1. Ba₂SrMg₃O₆ [C2]: SevenNet-0 (machine-learned potential) bulk modulus B 77 GPa
2. Ti₅CuSb₃ [P6₃/mcm], As replacing Sb, 1 in 12: PBEsol+DMFT maximum PM-phase persistent d-shell moment 0.198 Bohr magnetons, largest instantaneous d-electron local moment 1.695 Bohr magnetons
3. ZrTe (zirconium monotelluride), two-dimensional crystal: HSE12s (remark: doubtful) electron affinity (EA) 3.8 eV
4. IrPt3Sb8 [R-3], (0001) surface, 3.7 Å film: MS-B86bl E_vac − EF 4.5 eV